Q: What does RPBE//rev-vdW-DF2 give for the reaction MoO2Br2* + Si* → MoO2Br* + SiBr* on Si-terminated tetragonal MoSi2(112) (remark: this method puts whole depositions too far uphill; the surface itself rearranges)?
A: The reaction energy for separately adsorbed reactants and products is -0.76 eV.

Task: estimate the r2SCAN+rVV10 result for the reaction N-H* + HfCp(NMe2)3 → N-Hf(C5H5)(NMe2)2* + HNMe2 (HfCp(NMe2)3 = (cyclopentadienyl)tris(dimethylamido)hafnium) on a-Si₃N₄ with 4.3 F/nm² and 4.3 NH/nm² (1.16 nm² periodic slab model) (remark: not checked against measurements; its edge-sharing tetrahedra may be unusually reactive; one patch of a glass that a learned potential made; the slab has a lower form).
Answer: E(separated products) − E(separated reactants), with the surface annealed -0.90 eV

Q: What does optB88-vdW//rev-vdW-DF2 give for the formation of CHOH* and an adsorbed hydrogen atom from CH₂OH* on silicon-terminated C49-type TiSi₂(021) (Miller indices for a < c < b) (remark: not checked against measurements)?
A: The reaction energy for separately adsorbed reactants and products is 0.62 eV.

Q: What does rev-vdW-DF2//r2SCAN+rVV10 give for the reaction HfCp(NMe2)3 → C11H22HfN3* + H* (by C-H scission; HfCp(NMe2)3 = (cyclopentadienyl)tris(dimethylamido)hafnium) at a full inhibitor layer of C6H6 (bound by C6H6 → C6H6*; 2.5 per nm²), less one molecule per cell, on pristine Ru(0001) (1.57 nm² periodic slab model) (remark: not checked against measurements; the inhibitors move aside, over an unknown barrier)?
A: The ΔE_rxn (separated reactants → adsorbed products) is -1.34 eV.

Task: estimate the rev-vdW-DF2//r2SCAN+rVV10 result for the reaction [CHO2]* + HfCp(NMe2)3 → NMe2* + [CHO2]Hf(C5H5)(NMe2)2 (HfCp(NMe2)3 = (cyclopentadienyl)tris(dimethylamido)hafnium) at a full inhibitor layer of HCOOH (bound by HCOOH + OH* → CHO2* + H2O; 4.1 per nm²), less one molecule per cell, on amorphous SiO2 with 4.1 OH per nm² (1.45 nm² cell) (remark: not checked against measurements; one patch of a glass that a learned potential made; the slab has a lower form).
Answer: ΔE_rxn (separated reactants → adsorbed products) -0.50 eV

Task: estimate the optB88-vdW//rev-vdW-DF2 result for the surface reaction cyclo[C(CH₂CH₃)CH₂CH₂CH₂CH]* → cyclo[C(CH₂CH₃)CH₂CH₂CHCH]* + H* over the Si-terminated (111) plane of NiSi₂ (remark: not checked against measurements).
Answer: reaction energy for separately adsorbed reactants and products 0.03 eV

Task: estimate the optB88-vdW//rev-vdW-DF2 result for the step from cyclo[C(CH₂CH₃)(O)CCHCHCHCH]* and O* (initial state) to cyclo[C(CH₂CH₃)(O)CCCHCHCH]* and OH* (final state) on the Mo(321) facet (remark: not checked against measurements).
Answer: reaction energy for separately adsorbed reactants and products 0.09 eV

Q: What does optB88-vdW//r2SCAN+rVV10 give for the reaction Mo(cht)(CO)3 → C10H7MoO3* + H* (by C-H scission; Mo(cht)(CO)3 = tricarbonyl(cycloheptatriene)molybdenum) on bare Cu(111) (0.88 nm² cell) (remark: not checked against measurements)?
A: The ΔE_rxn (separated reactants → adsorbed products) is -0.57 eV.